Computed values

Crystal	Space group	Case	observed	Theory	Remark	Formation energy from the elements [eV/atom]
Co2 Ge1 Si1	#4	-	-	TPSS	doubtful: it includes the strain energy of another functional's geometry	-0.44
Au2 Ga3 Pt1	#5	-	-	RPBE	doubtful: it includes the strain energy of another functional's geometry	-0.25
YScTa2O8	P2	-	-	r²SCAN	doubtful: it includes the strain energy of another functional's geometry	-3.53
Ge1 S3 Se3 Sn5	-	isolated sheet	-	PET-MAD-S 1.6 (machine-learned potential)	doubtful: it relaxed to a cell whose proportions differ from the given one's by over 8%	-0.36
cubic Li<sub>2</sub>S	-	-	formation enthalpy = -446.6 kJ/mol (298 K)	GGA-PBE	-	-1.36
Se1 Te3 Zn4	#38	-	-	GGA-PBEsol	-	-0.45
C2 S1 Se1 Ti8	#21	-	-	PET-MAD-S 1.6 (machine-learned potential)	-	-0.59
Cu3Ni	Pm-3m	-	-	AM05	-	0.03
AgInW2O8	P2/c	-	-	SCAN	doubtful: it includes the strain energy of another functional's geometry	-1.97
PdNb2Se3S3	-	sheet	-	PW91	doubtful: it includes the strain energy of another functional's geometry	-0.76
Hf1 Se6 Zr1	#6	isolated sheet, 1-layer	-	GGA-PBE	doubtful: it includes the strain energy of another functional's geometry	-1.05
Mo1 Si4 W1	#12	-	-	AM05	doubtful: it includes the strain energy of another functional's geometry	-0.58
CsCl-type CsAu	Pm-3m	-	-	PET-OMAD-S (machine-learned potential)	-	-0.17
Co2 Ni1 Pt3	#12	-	-	GGA-PBEsol	-	-0.03
Mo2 Nb1 O8 Ta1	#2	-	-	GGA-PBE	-	-2.07
rutile HfO<sub>2</sub>	-	-	HfO2 (phase not stated): formation enthalpy = -1113.7 kJ/mol	r²SCAN	-	-3.76
Br3 Cr1	-	isolated sheet	-	WC	doubtful: it includes the strain energy of another functional's geometry	-0.96
Al3 As2 P1	#9	-	-	GGA-PBEsol	-	-0.48
Pt4Si3Ge	Pm	-	-	GGA-PBEsol	-	-0.67
HfSiC2	P3m1	-	-	r²SCAN	-	-0.20
Hf5 Mo2 N4 Ti1	#5	-	-	r²SCAN	-	-1.14
C2 Li4 N1 P3	#38	-	-	PET-OMat-S (machine-learned potential)	-	-0.21
hexagonal InGaO3	P63/mmc	-	-	GGA-PBEsol	-	-1.79
tungstenite (WS<sub>2</sub>)	#194	-	formation enthalpy = -0.896 eV/atom (298 K)	r²SCAN	doubtful: it includes the strain energy of another functional's geometry	-0.90
MgZn5S3Te3	P31m	-	-	vdW-DF-C09	-	-0.63
Ta2NbC3	P-3m1	-	-	LDA	doubtful: it includes the strain energy of another functional's geometry	-0.66
Ag3 Co4 Cu1	#187	-	-	LDA	-	0.42
V2TaNbO8	Pm	-	-	LDA	-	-2.91
rutile SnO2	P42/mnm	-	formation enthalpy = -580.7 kJ/mol, or -2.006 eV/atom (tetragonal, 298 K)	SevenNet-0 (machine-learned potential)	-	-1.69
Bi2 Sb4 Se3 Te6	#12	-	-	PBE+D3(BJ)	-	-0.23
Al1 Ga2 O12 Tl3 Zn3	#8	-	-	WC	doubtful: it includes the strain energy of another functional's geometry	-1.61
Al3 As4 Ga1 In2 Sb2	#8	-	-	r²SCAN	-	-0.40